Computed values

Si(111), with one F on each top Si atom, surface Si atom (bonded to 3 Si, and to Cl of the adsorbate; 1.6 Å below the adsorbate-free surface's top heavy atom) beside reacted ZrCl4 (split into Cl3FZr (with F from the slab, on F) and Cl (on Si)), coverage 0.87 per nm² by r2SCAN+rVV10 (remark: an idealized termination; other products may be lower) -> smallest bond length d(Si–Si) 2.33 angstrom, upper end of the Si–Si bond-length range 2.36 angstrom, distance from surface Si to the bonded Cl atom of the adsorbate 2.08 angstrom
clean C54 TiSi2(001) surface, surface Si atom (bonded to 2 Si and 3 Ti, and to O of the adsorbate; 0.1 Å below the adsorbate-free surface's top heavy atom) beside reacted W(CO)6 (split into C6O5W (on Si and Ti) and O (on Si and Ti)), coverage 0.64 per nm² by r2SCAN+rVV10 (remark: the thin slab distorts; the surface is metastable, as it has a lower form; other products may be lower) -> smallest bond length d(Si–Si) 2.43 angstrom, upper end of the Si–Si bond-length range 2.56 angstrom, Si-Ti bond length (min) 2.63 angstrom, longest Si–Ti bond length 2.78 angstrom, distance from surface Si to the bonded O atom of the adsorbate 1.78 angstrom